Computed values

formula, case, theory, remark, result
"loss of one H atom from adsorbed CCHNH2 to the Co/Si-terminated CoSi2(110) surface, leaving CCHNH* and H*", -, RPBE//rev-vdW-DF2, not checked against measurements, "surface reaction energy ΔE, each adsorbate in its own cell 0.24 eV"
amorphous In-Zn mixed oxide with a molar In-to-Zn ratio of 5:1, "O atom (neighbours Zn at 1.95 Å (which has 3 O), In at 2.08 Å (5 O), In at 2.11 Å (6 O), In at 2.34 Å (6 O); 2.98 Å from the defect) at interstitial H (charge -1; as H on metal; nearest metals Zn at 1.7 Å, In at 2.2 Å, In at 2.4 Å, Zn at 3.1 Å and In at 3.1 Å)", HSE06 on r²SCAN geometries, such values missed their lab check; a learned potential made the glass; usually not the lowest form at this charge; includes a lasting rearrangement of the glass, ¹⁷O quadrupole coupling C_Q (eQV_zz/h) 1.72 MHz; electric field gradient asymmetry parameter 0.78
dehydrated amorphous SiO2 surface exposing strained silicon atoms and bearing 1.4 free OH groups per square nanometer, "N atom (in C9H17N2Zr; bonded to 2 C and Zr; N-C 1.44 to 1.45 Å, N-Zr 2.05 Å) of reacted ZrCp(NMe2)3 (split into C9H17N2Zr (on O) and C2H6N (on Si)), surface concentration Γ = 0.69 nm⁻²", PBEsol ΔSCF on r²SCAN+rVV10 geometries, "not checked against measurements; one small patch, and a learned potential made the glass; the surface is metastable, as it has a lower form; other products may be lower", "N 1s core-level binding-energy shift relative to N bonded to 2 C and Zr in gaseous ZrCp(NMe2)3, averaged over 3 such atoms 0.09 eV"
clean (001) surface of InAs in the β2(2×4) structure, "reaction AsH2C(CH3)3(g) → AsHC(CH3)3* + H* (dissociative adsorption; AsHC(CH3)3 goes to the In atom and H to the As atom) at a threefold atom at the trench's edge and the dimer atom that it bears (bare In and bare As), 2.96 nm² slab cell", r²SCAN+rVV10, -, interatomic distance of the newly created As-In bond in the reaction product 2.62 Å; interatomic distance of the newly created H-As bond in the reaction product 1.51 Å
monoclinic Ga2O3, "S–vacancy complex (S(O)–V(Ga)), Ga site: 4-fold O coordination, mean distance 1.84 Å, O site: 3-fold Ga coordination, mean distance 1.87 Å, net moment 0 μB (q = +3) and 1 μB (q = +2)", r²SCAN, "it has rearranged away from the named sites; the same atoms are lower as another defect; one charge is never the lowest (negative U); one vibration describes it poorly; the host also self-traps holes; such barriers missed their lab check, and real ones can be far lower", "classical hole trapping barrier from configuration-coordinate potential energy curves, defect charge +2 before capture 0.17 eV"
clean (110)-oriented GaAs surface, "neutral Ge atom on Ga's site, 1.35 nm² slab cell", rev-vdW-DF2//r²SCAN+rVV10, r2SCAN+rVV10 missed its lab check, "E(top layer) − E(layer 6) -0.64 eV; total-energy difference E_2nd layer − E_6th layer -0.13 eV; E(layer 3) − E(layer 6) -0.17 eV; E_seg, 6th → 4th layer (negative if favorable) 0.02 eV"
reaction of adsorbed (CH3)2NNH2 with adsorbed O to give adsorbed CH3N(CH2)NH2 and adsorbed OH on Mo(110) pre-covered with 10.7 O atoms per nm², simulation cell of 1.12 nm² in the surface plane, rev-vdW-DF2, "this method missed its lab check on clean surfaces' barriers; the layer has a lower arrangement that the search missed; the layer rearranges into a higher form than its reference, and a lower one may exist", ΔETS relative to the clean surface (gas-phase reference for both) 1.04 eV
sinoite (Si2N2O), "Mn on the Si site (Mn(Si)), total magnetization (μB): 2 for q = +1, 3 for q = 0", r²SCAN + one-dimensional multiphonon theory with HSE06 coupling, "from an extrapolated curve; such values missed their lab check badly, and real capture can be far faster", σp(T = 300 K) for direct multiphonon capture of a hole at a defect of charge 0 1.4e-15 cm²